{"formula": "intermetallic Sr2Pd2Cd", "sg": "Immm, No. 71", "case": "(1 1 2) surface", "xc": "r2SCAN meta-GGA", "specific surface energy [J/m^2]": 0.7}
{"formula": "B19 TiPt", "case": "(1 0 0) surface", "xc": "r2SCAN+rVV10", "specific surface energy [J/m^2]": 2.3}
{"formula": "intermetallic Pd4Pb5", "sg": "R3m, No. 160", "xc": "r2SCAN+rVV10", "DOS(EF) [per eV per atom]": 0.471}
{"formula": "GdOF", "sg": "R-3m", "xc": "r2SCAN meta-GGA", "net magnetization [μB/atom]": 0.0}
{"formula": "Ac2SnTe (actinium tin telluride)", "sg": "R-3m, No. 166", "xc": "r2SCAN meta-GGA", "net magnetization [μB/atom]": 0.0}
{"formula": "ZrNbN2", "sg": "R-3m", "xc": "r2SCAN meta-GGA", "mean atomic volume [Å³/atom]": 11}
{"formula": "TlAlF6 (thallium aluminum fluoride)", "sg": "R-3, No. 148", "xc": "r2SCAN meta-GGA", "DOS effective mass of electrons mde [m0]": 0.72, "lightest principal electron mass [m0]": 0.68, "heaviest principal electron mass [m0]": 0.78, "CB to CB+1 separation ΔE at the CBM k-point [eV]": 5.00, "DOS effective mass md* for holes [m0]": 9.58, "mh* along the lightest direction [m0]": 3.83}
{"formula": "InP: InP with 1 Be, 1 Mg and 2 H added, and 2 In removed, structure b7007a", "xc": "Our DFT code (PBEsol)", "energy change from the start [eV]": 0.18}
{"formula": "BPSe4", "sg": "I-4, No. 82", "xc": "r2SCAN+rVV10", "ρ [g/cm³]": 4.39, "energy relative to competing phases [meV per atom]": 27, "cohesive energy (E_coh) [eV atom⁻¹]": 3.58}
{"formula": "GaN:(Cd–P)", "xc": "VASP (PBE)", "Et − Ev [eV]": 0.8410, "DLTS peak temperature Tm [K]": 553, "PL emission energy [eV]": 2.29, "electron capture coefficient (radiative) [10⁻¹³ cm³/s]": 0.925}
{"formula": "KCo2P2", "sg": "I4/mmm", "xc": "r2SCAN meta-GGA", "heat of formation [eV atom⁻¹]": -0.6}
{"formula": "intermetallic LiBaPd", "sg": "P6_3/mmc, No. 194", "case": "(11-20) surface", "xc": "r2SCAN meta-GGA", "workfunction [eV]": 2.5}